Mn4O7F in Pc
functional: r²SCAN+U
ωp: 0.56 eV
rms Fermi velocity ⟨v_F²⟩^(1/2): 1.63 ×10⁵ m/s
resistivity–mean free path product (ρλ): 271 ×10⁻¹⁶ Ω m²
lowest free-carrier plasma energy: 0.49 eV
largest principal plasma frequency: 0.63 eV
ρ × λ (best axis): 222 ×10⁻¹⁶ Ω m²

monoclinic Sc4Sb2AsS in P2/m
functional: r2SCAN
ωp: 3.57 eV
rms Fermi velocity ⟨v_F²⟩^(1/2): 6.07 ×10⁵ m/s
resistivity–mean free path product (ρλ): 23.6 ×10⁻¹⁶ Ω m²
lowest free-carrier plasma energy: 3.30 eV
largest principal plasma frequency: 3.73 eV
ρ × λ (best axis): 21.9 ×10⁻¹⁶ Ω m²